{"formula": "Bi1 O6 Sb1 Zn2", "sg": "No. 148", "xc": "DFT (PBEsol)", "directional harmonic mean hole mass ⟨1/mh*⟩⁻¹ [mₑ]": 1.296, "median optical transition energy E_med [eV]": 6.275}
{"formula": "As1 F4", "sg": "No. 1", "xc": "r2SCAN+D3(BJ)", "directional harmonic mean hole mass ⟨1/mh*⟩⁻¹ [mₑ]": 4.057}